We ran HSE06 on r2SCAN+rVV10 geometries on two-layer InSe in parallel orientation (lower layer AbbA, upper layer BccB) (-4% equibiaxial strain, bottom-up stacking notation, uppercase anions) (remark: not checked against measurements) and found that its energy of the top of the valence band measured from the vacuum level on the upper side, at 0.21 of the distance from Γ to K is -6.430 eV, its layer-projected weight of the valence band maximum (VBM) on layer 1 from the bottom is 50 %, its layer-projected weight of the valence band maximum (VBM) on layer 2 from the bottom is 50 %, its Γ-point CB edge position vs. top vacuum level is -3.833 eV, its layer-resolved CBM weight (layer 1, numbered bottom to top) is 50 % and its layer-resolved CBM weight (layer 2, numbered bottom to top) is 50 %. When the reaction C2H5* → CH3CH* + H* on Sc/Si-terminated ScSi(010) (axes c < a < b) is calculated with rev-vdW-DF2 (remark: not checked against measurements), the ΔEr (each adsorbed species calculated separately) is 0.90 eV. When Al(C2H5)F2* → Al(C2H5)F* + F* on Al/Co-terminated CoAl(110) is calculated with rev-vdW-DF2, the stretched Al-F bond length in the TS geometry (bond breaking) is 2.67 angstrom, the magnitude of the imaginary frequency at the transition state in the rigid-slab approximation is 118 1/cm, the Bader charge on the adsorbate in the transition state (net) is -0.45 e and the zero-point energy correction to the forward activation energy is -0.02 eV. We ran r2SCAN+rVV10//rev-vdW-DF2 on the reaction CH2C(CH)CH2* + O* → CH2C(C)CH2* + OH* on Ru(0001) (remark: the same calculation in rev-vdW-DF2 missed its lab check) and found that its activation barrier with respect to the separately adsorbed reactants is 1.59 eV. We ran DD-PBE0 on HSE06 geometries on an oxygen–fluorine defect pair (O_{i}–F_{i}) in silicon (charge 0, spin 1/2, about Cs symmetry, nucleus: Si with 4 Si at 2.34 to 2.36 Å, 5.39 Å from the atom with the most spin, mean of 2 alike) (remark: this charge is never the stable one; the isotropic part lacks core polarization) and found that its ²⁹Si a_iso is -51.7 MHz and its axial component b of the ²⁹Si hyperfine tensor (A∥ = a + 2b) is -2.94 MHz. When a surface Zr atom (bonded to 7 O; 2.7 Å below the surface's top heavy atom; one of 9 alike) of hydroxyl-covered m-ZrO2(-111) with terminal OH at 2.3/nm², bridging OH at 2.3/nm² and H2O at 2.3/nm² is calculated with PBEsol ΔSCF on r2SCAN+rVV10 geometries (remark: its lab check passed, but had no case like this; its calibration, in a metal, may not carry over; less sure for a transition metal in a compound), the Zr 3d5/2 photoelectron peak position on a vacuum-referenced binding-energy scale calibrated with one experimental line is 186.00 eV. When the gas-phase reaction BaEt2 → BaEt + Et is calculated with ωB97M-V//PBE0-D3(BJ) (remark: not checked against measurements), the reaction enthalpy for bond cleavage at 298 K is 189.1 kJ mol⁻¹, the free energy change ΔG for the reaction at 298 K, 1 bar is 137 kJ mol⁻¹, the free energy change ΔG for the reaction at 500 K, 1 bar is 100 kJ mol⁻¹ and the free energy change ΔG for the reaction at 700 K, 1 bar is 63 kJ mol⁻¹. When one oxygen atom introduced into the amorphous Ru72B28 structure (1 cell, minimum-energy site, neighbor distances d(Ru) = 1.98, 1.98, 2.01, 2.02 Å, excl. ZPE) is calculated with RPBE on rescaled r2SCAN geometries (remark: not checked against measurements; a learned potential made the glass), the solution energy E_sol at the lowest-energy site (per atom, referenced to triplet O2 gas) is -0.13 eV.